Q: What does r2SCANh give for SnSi7 (space group Fmm2)?
A: The computed E<sub>gap</sub> is 1.14 eV.